Calculations on Cu$_{\mathrm{Hg}}$ (next to 3 S and 1 Te) in ordered Cd$_{0.5}$Hg$_{0.5}$S$_{0.75}$Te$_{0.25}$ (space group Pm) (1/8 substitution) with DFT-HSE06 yield a computed largest energy gap near the Fermi level of 0.467 eV and a computed ε(lowest unoccupied) − ε(highest occupied) of 0.000 eV. With DFT-PBEsol, we obtain for the (110) face of intermetallic Mg$_2$RhAu (space group Fm$\bar{3}$m) (t$_{film}$ = 8.9 Å) an E$_{surf}$ of 1.3 J/m². With r²SCAN+D3(BJ)-ATM, we obtain for the (110) face of intermetallic Sc$_4$AuGa$_3$ (space group P4/mmm) (t$_{film}$ = 4.7 Å) a WF of 3.8 eV. Calculations on neutral V$_{\mathrm{Rh}}$ (site 2 of 5) in intermetallic CrFeRh$_{14}$ (space group P4/mmm) (32 atoms/cell) with DFT-PBEsol yield a density of states within about 0.4 eV of the Fermi energy of 1.225 states/eV per atom, a spin polarization around the Fermi energy of 8.22 % and a maximum local spin moment of 2.696 Bohr magnetons.